First-principles data

SrY3O5 (Cmcm, orthorhombic); r2SCAN+rVV10; shear modulus of elasticity: 62 GPa; elastic modulus: 161 GPa